Simulation summary

compound  case  theory  remark  result
L12-ordered Au3Cu  crystal structure from r2SCAN  LAK + Boltzmann transport with a constant mean free path  the same calculation in r2SCAN missed its lab check  295 K Hall concentration (unsigned, from the mean Hall coefficient) 8.93 ×10²² cm⁻³; Hall-effect mobility at 295 K per nm of carrier mean free path 0.719 cm2/V·s
boron–scandium pair on the aluminum sublattice at the 180-degree (21-30) domain wall in wurtzite-type AlN  kinked IDB*, kink spacing 2½ cells, migrating by kink motion, charge state 0, defect at fractional coordinates (0.333, 0.667, 0) and (-0.667, -0.333, 0) of the nonpolar parent cell, one defect per 82 Å² of wall  PBEsol on r²SCAN+rVV10 geometries  not checked against measurements  overall activation energy for the domain wall to cross the defect, easier direction 1.180 eV; maximum cumulative energy rise as the domain wall passes the defect, harder direction 1.180 eV; E_b of the pristine domain wall (same wall area) 0.940 eV
gas-phase dissociative ionization e⁻ + Rh(acac)(cod) → Rh(acac) + cod⁺ + 2 e⁻  acac: acetylacetonato, cod: 1,5-cyclooctadiene  B2GP-PLYP-D3(BJ)//ωB97X-D3(BJ)  not checked against measurements; a ground state's spin is unsure  reaction threshold energy from thermochemistry at 0 K 12.83 eV
α-cristobalite SiO2(101) with 4.9 single silanols per nm²  surface O atom (bonded to 2 Si, and to Mg of the adsorbate; 1.7 Å below the adsorbate-free surface's top heavy atom) beside the adsorbed product of the step O-Mg(C5H5)* + H2O → O-Mg(OH)* + CpH (earlier: MgCp2 binds at O-H and loses Cp as CpH), coverage 0.61 per nm²  PBEsol ΔSCF on r²SCAN+rVV10 geometries  its lab check passed, but had no case like this; the product may have lower forms  E_B(O 1s) (adsorbate-free surface E_vac = 0, calibrated to one experimental line) 538.75 eV; O 1s binding energy shift relative to the substrate peak 0.81 eV
gas-phase dissociative ionization e⁻ + n-C3F7I → CF3CFCF2I⁺ (rearranged) + F + 2 e⁻  parent molecule: heptafluoro-1-iodopropane  B2GP-PLYP-D3(BJ)//ωB97X-D3(BJ)  this method's mean absolute error is over its lab check's limit  reaction threshold energy from thermochemistry at 0 K 13.15 eV
Al2O3 glass  reaction Al-O + H2 → Al-H + H-O of one molecule with one Al-O bond, a single typical 1.79 Å bond between the attacked Al (bound to 5 O) and the leaving O (bound to 3 Al, angles to the bond 121° and 129°)  transition-state theory on r²SCAN+rVV10  not checked against measurements; a learned potential made the glass; may be several orders of magnitude too high; the search is unsure in glasses with a metal; includes the molecule's move from another atom, where it may react more easily; rough, as the saddle's unstable mode wasn't resolved; the attacked bond doesn't fully break; a higher saddle may lie on the way; no tunnelling or back reaction  log10 rate coefficient (s⁻¹, molecule already at the bond, 25 °C) -15.5
amorphous TiO2  reaction Ti-O + H2O → Ti-OH + H-O of one molecule with one Ti-O bond, at one 1.77 Å bond picked as typical, with the attacked Ti bonded to 6 O, and the leaving O to 2 Ti at an angle of 155° to the bond  PBE0-D3(BJ) on r²SCAN+rVV10 geometries  the same calculation in r2SCAN+rVV10 missed its lab check on reaction energies; a learned potential made the glass; other bonds change too; the search is unsure in glasses with a metal; the attacked bond doesn't fully break  reaction energy ΔE referenced to the isolated molecule and the bare glass, negative if favorable 0.48 eV
SiHF3* dissociation to SiHF2* + F* over the hexagonal MoSi2(10-11) surface with Si termination  -  optB88-vdW//rev-vdW-DF2  the same calculation in rev-vdW-DF2 missed its lab check  E_a from the adsorbed reactant 1.01 eV; transition-state energy referenced to the vapour-phase reactant 0.70 eV